Compound  Case  Theory  Remark  Result
gas-phase reaction InH2(OMe) → InH3 + HCHO  -  transition-state theory on PBE0-D3(BJ)  not checked against measurements; the saddle lies below the separated products  log10 of the high-pressure-limit unimolecular rate constant k∞ in s⁻¹ at 200 °C -0.7; log10 of the high-pressure-limit unimolecular rate constant k∞ in s⁻¹ at 300 °C 1.8; log10 of the high-pressure-limit unimolecular rate constant k∞ in s⁻¹ at 400 °C 3.5
In-Ga-Zn oxide (amorphous, 2:1:2 metal atomic ratio)  O atom (bonded to 1 In, 1 Ga and 2 Zn at 1.98 to 2.21 Å), pristine, quenched model 3  r2SCAN meta-GGA  such values missed their lab check; a learned potential made the glass  ¹⁷O C_Q 1.63 MHz; η_Q 0.22
wurtzite GaN with Lu on 33.3% of the cation sites  (0001) film at 0% biaxial strain, one quasi-random Ga32Lu16N48 cell  DFT (PBEsol)  not checked against measurements  ε_11^S (static, ⊥ c) 11.03; static relative permittivity ε_r along c at constant strain 13.62
gas-phase reaction Nb(OEt)5 + NH3 → Nb(NH2)(OEt)4 + EtOH  -  ωB97M-V//PBE0-D3(BJ)  not checked against measurements  298 K reaction enthalpy 50.2 kJ/mol; ΔG_rxn at 298 K and 1 bar 43 kJ/mol; ΔG_rxn at 500 K and 1 bar 35 kJ/mol; ΔG_rxn at 700 K and 1 bar 27 kJ/mol